Calculated properties

r2SCAN molecular dynamics run on initially bare α-Al2O3(0001), then modified (added HCl: 0.7 per nm²), recoil ejection of Cl from the surface, Cl knocked outward at 0° to the surface normal, no atom higher, 1 Cl-Al bond to the substrate, 1.37 nm² supercell at 0 K (remark: not checked against measurements) finished: estimated outward kinetic energy of the ejected Cl atom after a recoil of 8.101 eV = 1.85 eV
HSE06 on r2SCAN geometries run on amorphous InGaO_x (In/Ga = 1/2), O atom (bonded to 1 In and 2 Ga; 3.97 Å from the defect) at an O vacancy (charge +2; the missing O was bonded to 2 In and 1 Ga; nearest metals Ga at 2.1 Å, In at 2.2 Å, In at 2.4 Å, Ga at 2.9 Å and Ga at 3.4 Å) (remark: such values missed their lab check; a learned potential made the glass) finished: ¹⁷O C_Q = 4.88 MHz
ωB97M-V/SMD//B3LYP-D4 run on first transition state in the aqueous cleavage of the Si-H bond of SiH(GeH3)(OH)-H (a cluster model of SiGe) by HF2⁻, 3 further explicit waters, etchant at 1 mol/L, associative path; at this point: Si-F forms finished: Wiberg bond order (WBO) of the silicon–hydrogen bond to the leaving group = 0.90, IAO charge on the central Si atom = 0.92 e, IAO atomic charge on the departing H atom = -0.17 e, Wiberg index for the partially formed Si-F bond = 0.15
HSE06 on r2SCAN geometries run on amorphous InZnO_x (In/Zn = 1/5), Zn atom (bonded to 5 O; 3.30 Å from the defect) at interstitial H (charge -1; as H on metal; nearest metals Zn at 1.7 Å, Zn at 1.7 Å, Zn at 1.7 Å, Zn at 3.3 Å and Zn at 3.4 Å) (remark: such values missed their lab check; a learned potential made the glass; usually not the lowest form at this charge; the sign means little, as η is near 1) finished: ⁶⁷Zn quadrupole coupling constant (C_Q) = -8.4 MHz